Computed values

Within transition-state theory on rev-vdW-DF2//r2SCAN+rVV10 (no better than guessing on published processes), the initial uptake of (cyclopentadienyl)tris(dimethylamido)hafnium after the inhibitor pyridine (100 Pa; a full layer wherever it stays) on bare Cu(111) versus amorphous HfO2 with 6.7 OH per nm² (precursor at 10 Pa) (remark: this method missed its lab check on sticking probabilities; first steps on ideal surfaces, not a film's selectivity; one patch of a glass that a learned potential made; this approach missed its lab check on selectivity; uptake on Cu(111) is rough) is found to have an orders of magnitude by which uptake on Cu(111) is faster than on HfO$_2$ at 150 °C of -1.6, an orders of magnitude by which uptake on Cu(111) is faster than on HfO$_2$ at 250 °C of -2.5 and an orders of magnitude by which uptake on Cu(111) is faster than on HfO$_2$ at 350 °C of -2.8.